Simulation summary

When a (110)-oriented intermetallic Ca5Mg4Y surface [P4/mmm] (10.9 Å thick) is calculated with r2SCAN, the WF is 3.00 eV.
We ran HSE12s+SOC on a (11-20) film of TiTaZnC (about 9 Å thick (on the ordered crystal's own axes)) and found that its WF is 3.21 eV.
When the (11-20) surface of PtNiAl3 [P3m1] (6.2 Å film) is calculated with PBEsol, the WF is 4.75 eV.
When the (101) face of tungsten silicide (WSi) [P4/nmm] (11.0 Å thick) is calculated with PBEsol, the WF is 4.80 eV.
When a (100)-oriented Ga3NPSb surface [Imm2] (7.3 Å thick) is calculated with PBEsol, the WF is 4.43 eV.
When the (001) surface of ReAl12 [Im-3] (11.2 Å film) is calculated with PBEsol, the WF is 4.02 eV.
We ran PBEsol on a (110)-oriented intermetallic Mg2Pd3Zn surface [P4/mmm] (4.2 Å thick) and found that its WF is 4.12 eV.
We ran r2SCAN on a (110)-oriented intermetallic PtPd5Ag4 surface [P4/mmm] (3.9 Å thick) and found that its WF is 4.88 eV.
When the (100) surface of VSiSb [P4/nmm] (3.5 Å film) is calculated with MVS, the WF is 4.49 eV.
We ran HSE12s on the (110) surface of Ni4Cu [I4/m] (11.7 Å film) (remark: doubtful) and found that its WF is 3.95 eV.
We ran LDA on the (010) face of sodium platinum sulfide (Na2PtS2) [Immm] (16.5 Å thick) (remark: doubtful) and found that its WF is 4.93 eV.
When the (001) surface of YIrSn [Pnma] (4.0 Å film) is calculated with PBEsol, the WF is 3.16 eV.
When a (10-10)-oriented intermetallic MgYZn surface [P-62m] (19.3 Å thick) is calculated with PBEsol, the WF is 3.19 eV.
We ran HSE06 on the (100) surface of MoPtNi2 [I-4m2] (7.3 Å film) and found that its WF is 5.02 eV.
When the (001) surface of BaPd8P2 [C2/m] (7.5 Å film) is calculated with HSE06, the WF is 4.76 eV.
We ran PBEsol on the (11-20) surface of FePtPdNi [R3m] (8.0 Å film) and found that its WF is 4.82 eV.
When the (100) face of rhodium germanide (Rh5Ge3) [Pbam] (8.1 Å thick) is calculated with HSE06, the WF is 4.55 eV.
We ran HSE06 on a (110)-oriented intermetallic VWMoRu surface [F-43m] (8.7 Å thick) and found that its WF is 4.85 eV.
We ran MGGAC on a (110)-oriented intermetallic Zr3Cu4Al2 surface [C2/m] (7.6 Å thick) and found that its WF is 4.36 eV.
We ran v2-sregTM on a (001)-oriented intermetallic ZrInSn surface [Cmcm] (4.2 Å thick) and found that its WF is 4.12 eV.
We ran vdW-DF2 on the (010) face of Rh2O3(II) (5.2 Å thick) and found that its WF is 5.71 eV.
We ran HSE06 on a Sb_Se center (site 1 of 8) in a sheet of Hf3Ti2Se8Te2 (site fraction 1/16) and found that its WF is 5.52 eV.
When the (11-20) face of titanium chromium carbide (TiCrC) [R3m] (10.3 Å thick) is calculated with HSE06, the WF is 3.21 eV.
We ran LDA on a (110)-oriented intermetallic VMn2Co surface [Fm-3m] (4.0 Å thick) (remark: doubtful) and found that its WF is 4.50 eV.
When the (100) face of zirconium boride (Zr3B4) [Immm] (8.0 Å thick) is calculated with SOGGA, the WF is 3.42 eV.
We ran r2SCAN on a (10-11)-oriented intermetallic V2Mo3 surface [R-3m] (10.8 Å thick) and found that its WF is 3.64 eV.
We ran PBEsol on the (110) surface of Y4TaN5 [I4] (5.3 Å film) and found that its WF is 2.48 eV.
When the (11-20) surface of Ti2CAs [R-3m] (7.9 Å film) is calculated with BEEF-vdW, the WF is 4.46 eV.
We ran PBEsol on the (100) face of barium platinum silicide (BaPtSi3) [I4mm] (4.4 Å thick) and found that its WF is 3.55 eV.
We ran r2SCAN on the (001) surface of Au8In2Ge [Immm] (17.7 Å film) and found that its WF is 4.53 eV.
When the (100) face of strontium palladium copper germanide (SrPdCuGe2) [I-4m2] (6.5 Å thick) is calculated with HSE12, the WF is 3.60 eV.
We ran BEEF-vdW on the (0001) surface of Cu3Si [P63/mmc] (10.2 Å film) and found that its WF is 5.05 eV.